Compound  Case  Theory  Remark  Result
oxygen vacancy with 2 incorporated hydrogen atoms near the interface of amorphous Al2O3 on amorphous InGaZnO4  distance from interface 2 into the amorphous Al2O3: 0.4 Å  DFT-r2SCAN  one site in one model; includes a wider rearrangement of the stack; an unsure charge correction; a lower structure may be missing; the passivant doesn't stay bonded at the defect; not checked against measurements  energy released on binding 2 free H atoms, for E_F = E_VBM of amorphous InGaZnO4 8.91 eV; E_B (positive = exothermic binding) from 2 atomic H, midgap E_F in a-InGaZnO4 7.40 eV; energy required to remove 2 H as free atoms, with E_F at the CBM of amorphous InGaZnO4 5.89 eV
oxygen vacancy with 2 incorporated hydrogen atoms near the interface of amorphous HfO2 on amorphous InGa3Zn2O8  distance from interface 1 into the amorphous HfO2: 1.0 Å  HISS  one site in one model; includes a wider rearrangement of the stack; a lower structure may be missing; not checked against measurements  binding energy of 2 H relative to free atoms (positive = bound), in charge state +2 before and after 4.07 eV; energy required to remove 2 H as free atoms, with E_F at the CBM of amorphous InGa3Zn2O8 4.07 eV
oxygen vacancy with 2 incorporated hydrogen atoms near the interface of amorphous Al2O3 on amorphous InGaZn4O7  distance from interface 1 into the amorphous InGaZn4O7: 1.0 Å  HISS  one site in one model; not checked against measurements  binding energy of 2 H relative to free atoms (positive = bound), in charge state +1 before and after 3.39 eV; binding energy of 2 H relative to free atoms (positive = bound), in charge state 0 before and after 4.25 eV; energy required to remove 2 H as free atoms, with E_F at the CBM of amorphous InGaZn4O7 4.58 eV